- CuFeVO₅ (space group C2/c): r²SCAN maximal altermagnetic spin-splitting energy 0.39 eV, average altermagnetic spin splitting 0.078 eV, energy of the lowest non-altermagnetic order relative to the lowest altermagnetic order 18.4 meV per magnetic atom
- PbCuO₂ (space group Imma): r2SCAN+U maximal altermagnetic spin-splitting energy 0.30 eV, average altermagnetic spin splitting 0.054 eV, energy of the lowest non-altermagnetic order relative to the lowest altermagnetic order 9.5 meV per magnetic atom
- KCoO₂ (space group I4̄2d): r2SCAN+U maximal altermagnetic spin-splitting energy 0.24 eV, average altermagnetic spin splitting 0.014 eV, energy of the lowest non-altermagnetic order relative to the lowest altermagnetic order 68.4 meV per magnetic atom
- Lu₂Cu₂O₅ (space group Pna2₁): r2SCAN+U maximal altermagnetic spin-splitting energy 0.11 eV, average altermagnetic spin splitting 0.011 eV, energy of the lowest non-altermagnetic order relative to the lowest altermagnetic order 0.3 meV per magnetic atom
- Ni₅GeO₄(BO₃)₂ (space group Pnma): r2SCAN+U maximal altermagnetic spin-splitting energy 0.06 eV, average altermagnetic spin splitting 0.006 eV, energy of the lowest non-altermagnetic order relative to the lowest altermagnetic order 2.1 meV per magnetic atom
- Ba₄Mn₂ScSbO₁₀F (space group I4₁md): r²SCAN maximal altermagnetic spin-splitting energy 0.68 eV, average altermagnetic spin splitting 0.271 eV, energy of the lowest non-altermagnetic order relative to the lowest altermagnetic order 6.1 meV per magnetic atom
- CuFeO(AsO4) (space group C2/c): r²SCAN maximal altermagnetic spin-splitting energy 0.33 eV, average altermagnetic spin splitting 0.063 eV, energy of the lowest non-altermagnetic order relative to the lowest altermagnetic order 20.9 meV per magnetic atom
- ScOsO4 (space group P-421m): r²SCAN maximal altermagnetic spin-splitting energy 0.45 eV, average altermagnetic spin splitting 0.107 eV, energy of the lowest non-altermagnetic order relative to the lowest altermagnetic order 1.7 meV per magnetic atom
- Ni₅HfO₄(BO₃)₂ (space group Pnma): r2SCAN+U maximal altermagnetic spin-splitting energy 0.06 eV, average altermagnetic spin splitting 0.006 eV, energy of the lowest non-altermagnetic order relative to the lowest altermagnetic order 1.1 meV per magnetic atom
- Na₂NiBr₄ (space group Pbam): r²SCAN maximal altermagnetic spin-splitting energy 0.12 eV, average altermagnetic spin splitting 0.011 eV, energy of the lowest non-altermagnetic order relative to the lowest altermagnetic order 1.0 meV per magnetic atom
- Cu₂GeO₄ (space group C2/m): r2SCAN+U maximal altermagnetic spin-splitting energy 0.60 eV, average altermagnetic spin splitting 0.094 eV, energy of the lowest non-altermagnetic order relative to the lowest altermagnetic order 0.0 meV per magnetic atom
- LiNiO2 (space group I41/amd): r2SCAN+U maximal altermagnetic spin-splitting energy 0.20 eV, average altermagnetic spin splitting 0.040 eV, energy of the lowest non-altermagnetic order relative to the lowest altermagnetic order 4.5 meV per magnetic atom
- BaFe₂O₃ (space group I4₁/amd): r²SCAN maximal altermagnetic spin-splitting energy 0.61 eV, average altermagnetic spin splitting 0.153 eV, energy of the lowest non-altermagnetic order relative to the lowest altermagnetic order 19.8 meV per magnetic atom
- CrSbO₄ (space group I4₁md): r2SCAN+U maximal altermagnetic spin-splitting energy 0.40 eV, average altermagnetic spin splitting 0.073 eV, energy of the lowest non-altermagnetic order relative to the lowest altermagnetic order 0.0 meV per magnetic atom
- CaFeVO5 (space group C2/c): r2SCAN+U maximal altermagnetic spin-splitting energy 0.16 eV, average altermagnetic spin splitting 0.027 eV, energy of the lowest non-altermagnetic order relative to the lowest altermagnetic order 0.9 meV per magnetic atom
- AlV₂O₄ (space group P2₁2₁2₁): r2SCAN+U maximal altermagnetic spin-splitting energy 0.04 eV, average altermagnetic spin splitting 0.006 eV, energy of the lowest non-altermagnetic order relative to the lowest altermagnetic order 1.7 meV per magnetic atom
- CuO (space group P2₁/c): r2SCAN+U maximal altermagnetic spin-splitting energy 0.15 eV, average altermagnetic spin splitting 0.026 eV, energy of the lowest non-altermagnetic order relative to the lowest altermagnetic order 5.2 meV per magnetic atom
- TiRuO4 (space group Cc): r2SCAN+U maximal altermagnetic spin-splitting energy 0.30 eV, average altermagnetic spin splitting 0.052 eV, energy of the lowest non-altermagnetic order relative to the lowest altermagnetic order 10.9 meV per magnetic atom
- Sr2Co2O5 (space group Pnma): r2SCAN+U maximal altermagnetic spin-splitting energy 0.14 eV, average altermagnetic spin splitting 0.020 eV, energy of the lowest non-altermagnetic order relative to the lowest altermagnetic order 14.3 meV per magnetic atom
- Y₄MnFe₃O₁₂ (space group Pc): r²SCAN maximal altermagnetic spin-splitting energy 0.11 eV, average altermagnetic spin splitting 0.012 eV, energy of the lowest non-altermagnetic order relative to the lowest altermagnetic order 0.0 meV per magnetic atom
- ramsdellite MnO₂: r²SCAN maximal altermagnetic spin-splitting energy 0.22 eV, average altermagnetic spin splitting 0.021 eV, energy of the lowest non-altermagnetic order relative to the lowest altermagnetic order 0.9 meV per magnetic atom
- YbFeO₃ (space group R3c): r²SCAN maximal altermagnetic spin-splitting energy 0.17 eV, average altermagnetic spin splitting 0.020 eV, energy of the lowest non-altermagnetic order relative to the lowest altermagnetic order 39.4 meV per magnetic atom
- calcite-type FeBO₃: r2SCAN+U maximal altermagnetic spin-splitting energy 0.37 eV, average altermagnetic spin splitting 0.059 eV, energy of the lowest non-altermagnetic order relative to the lowest altermagnetic order 38.1 meV per magnetic atom
- Li2Ba2Mn6P4OSe2 (space group I4/mmm): r²SCAN maximal altermagnetic spin-splitting energy 0.65 eV, average altermagnetic spin splitting 0.129 eV, energy of the lowest non-altermagnetic order relative to the lowest altermagnetic order 0.1 meV per magnetic atom